formula & space group & case & method & remark & result \\
\hline
magnesium oxide & - & vanadium at the Mg position, total magnetization (μB): 1 for q = +2, 2 for q = +1 & HISS & - & ΔQ (+2/+1) 1.22 amu^½ Å; ΔR_max between charge states +2 and +1 0.15 Å \\
bixbyite indium oxide & Ia-3 & V(In)–Mg(In) complex, 6-fold O-coordinated In site (mean distance 2.18 Å) and 6-fold O-coordinated In site (mean distance 2.19 Å), total magnetic moment 4 μB for q = +2 and 3 μB for q = +1 & DD-r²SCAN & the same atoms are lower as another defect & ΔQ (+2/+1) 3.04 amu^½ Å; ΔR_max between charge states +2 and +1 0.17 Å \\
C & Fd-3m & Al on C's site next to a vacancy of C, net spin 1 μB at charge 0 and 2 μB at charge -1 & HSE06 hybrid DFT & - & ΔQ (0/-1) 0.48 amu^½ Å; ΔR_max between charge states 0 and -1 0.06 Å \\
zinc-blende SiGe & - & V(Si)–P(Si) complex, alloy with ordered site occupancy, spin-only moment 1 μ_B at charge state 0, 2 μ_B at charge state -1 & r2SCAN meta-GGA & the spin is unsure; the same atoms are lower as another defect & ΔQ (0/-1) 2.56 amu^½ Å; ΔR_max between charge states 0 and -1 0.14 Å \\
monoclinic hafnium oxide & - & V(Hf)–W(Hf) complex, total magnetization (μB): 0 for q = -2, 1 for q = -3 & DD-r²SCAN & - & ΔQ (-2/-3) 1.91 amu^½ Å; ΔR_max between charge states -2 and -3 0.16 Å \\
germanium & - & N(Ge)–C(Ge) complex, spin-polarized, total moment 0 μB at charge state -1 and 1 μB at charge state -2, not the lowest-energy structure but a metastable one at charge state -1 & HSE06 hybrid DFT & it has rearranged away from the named sites; one charge is never the lowest (negative U); depends on the cell's size & ΔQ (-1/-2) 2.88 amu^½ Å; ΔR_max between charge states -1 and -2 0.13 Å \\
interstitial H near the interface of non-crystalline SiO2 on β-Ga2O3(-201) & - & 0.1 Å into the β-Ga2O3 from interface 2, bonded to 1 O at charge +1, bonded to 1 Ga at charge -1 & HSE06 hybrid DFT & one site in one model; its depth differs with its charge; this method missed its lab check; includes rebonding & ΔQ (+1/-1) 7.9 amu^½ Å \\
zinc oxide & - & Se(O) center, total magnetization (μB): 1 for q = +1, 0 for q = 0 & HISS & - & ΔQ (+1/0) 2.51 amu^½ Å; ΔR_max between charge states +1 and 0 0.21 Å \\
3C-silicon carbide & F-43m & H(i) center, spin-polarized, total moment 1 μB at charge state 0 and 0 μB at charge state -1, not the lowest-energy structure but a metastable one at charge state 0 & HSE06 hybrid DFT & one charge is never the lowest (negative U) & ΔQ (0/-1) 0.93 amu^½ Å; ΔR_max between charge states 0 and -1 0.08 Å \\
gallium arsenide & - & V(As)–S(As) complex, total magnetization (μB): 1 for q = +1, 0 for q = 0 & r2SCAN meta-GGA & one charge is never the lowest (negative U) & ΔQ (+1/0) 9.95 amu^½ Å; ΔR_max between charge states +1 and 0 0.83 Å \\
hexagonal germanium dioxide & - & Mg(Ge) center, spin-polarized, total moment 0 μB at charge state 0 and 1 μB at charge state -1, not the lowest-energy structure but a metastable one at charge state -1 & HISS & it has rearranged away from the named sites & ΔQ (0/-1) 6.70 amu^½ Å; ΔR_max between charge states 0 and -1 0.93 Å \\
Si-on-Hf substitution near the interface between an orthorhombic Hf0.5Zr0.5O2(100) overlayer and amorphous SiO2 & - & orthorhombic Hf0.5Zr0.5O2, 6.3 Å from interface 1, O CN = 7 & HSE06 hybrid DFT & one site in one model; involves a charge at which the stack's own anions bond to each other; this method missed its lab check; includes rebonding & ΔQ (+2/0) 9.5 amu^½ Å \\
monoclinic ZrO2 & P21/c & Fe on Zr's site, net spin 5 μB at charge -1 and 4 μB at charge -2 & r2SCAN meta-GGA & - & ΔQ (-1/-2) 1.36 amu^½ Å; ΔR_max between charge states -1 and -2 0.15 Å \\
wurtzite AlN & P63mc & P on N's site, net spin 0 μB at charge +2 and 1 μB at charge +1, in a metastable form at charge +2 & HISS & - & ΔQ (+2/+1) 6.11 amu^½ Å; ΔR_max between charge states +2 and +1 0.79 Å \\
substitutional Zn on an Hf site near the amorphous HfO2/amorphous InGaZnO4 interface & - & d = 2.6 Å from interface 2 into a-HfO2, local coordination 6 × O & HSE06 hybrid DFT & one site in one model; a metastable level; includes a wider rearrangement of the stack; this method missed its lab check; includes rebonding & ΔQ (0/-1) 17.5 amu^½ Å \\
alpha-quartz silica & P3_221 & V(O)–V(O) complex, spin-polarized, total moment 0 μB at charge state 0 and 1 μB at charge state -1, not the lowest-energy structure but a metastable one at charge state 0 & r2SCAN meta-GGA & - & ΔQ (0/-1) 3.71 amu^½ Å; ΔR_max between charge states 0 and -1 0.35 Å \\
missing arsenic atom near the interface of In0.5Al0.5As coherently grown on In0.5Ga0.5As(001) & - & d_int = 9.5 Å in In0.5Ga0.5As (interface #2), 1NN shell: 2 Ga, 2 In & HSE06 hybrid DFT & one site in one model; one charge is only metastable; not converged with the cell's size; this method missed its lab check; includes rebonding & ΔQ (+1/-1) 12.0 amu^½ Å \\
an As vacancy near the interface of HfO2 on In-terminated InAs(001) & - & 1.9 Å into the InAs from interface 1, the upper cation-terminated (001) face of InAs against HfO2, at a site bonded to 4 In & HSE06 hybrid DFT & one site in one model; not converged with the cell's size; this method missed its lab check; includes rebonding & ΔQ (+3/+1) 19.0 amu^½ Å \\
hexagonal boron nitride & - & B(N) center, total magnetization (μB): 1 for q = -1, 0 for q = -2 & HISS & - & ΔQ (-1/-2) 3.09 amu^½ Å; ΔR_max between charge states -1 and -2 0.63 Å \\
interstitial H near the interface of monoclinic ZrO2(001) on amorphous SiO2 & - & 0.7 Å into the amorphous SiO2 from interface 1, bonded to 1 O at charge +1, bonded to 1 Si at charge -1 & HSE06 hybrid DFT & one site in one model; its depth differs with its charge; this method missed its lab check; includes rebonding & ΔQ (+1/-1) 13.1 amu^½ Å \\
interstitial H near the interface of Hf0.5Zr0.5O2/SiO2 on Si(001) & - & 2.1 Å into amorphous SiO2 from interface 2, the first SiO2/Hf0.5Zr0.5O2 interface, bonded to 1 O at charge +1 and to 1 Hf at charge -1 & HSE06 hybrid DFT & one site in one model; not converged with the cell's size; this method missed its lab check; includes rebonding & ΔQ (+1/-1) 12.1 amu^½ Å \\
gallium nitride & - & H(i)–O(N) complex, spin-polarized, total moment 1 μB at charge state +1 and 0 μB at charge state 0, not the lowest-energy structure but a metastable one at charge state 0 & r2SCAN meta-GGA & one charge is never the lowest (negative U); the pair isn't bound at some charges; one charge would lose its carrier to a band & ΔQ (+1/0) 2.28 amu^½ Å; ΔR_max between charge states +1 and 0 0.47 Å \\
beta-Ga2O3 & C2/m & Br on O's site, on the O site with 3 Ga neighbours at a mean 1.91 Å, net spin 0 μB at charge +3 and 1 μB at charge +2 & DD-r²SCAN & one charge is never the lowest (negative U) & ΔQ (+3/+2) 6.11 amu^½ Å; ΔR_max between charge states +3 and +2 0.69 Å \\
α-alumina & R-3c & C(O) center, total magnetization (μB): 1 for q = +3, 0 for q = +2 & HSE06 hybrid DFT & it has rearranged away from the named sites & ΔQ (+3/+2) 1.54 amu^½ Å; ΔR_max between charge states +3 and +2 0.20 Å \\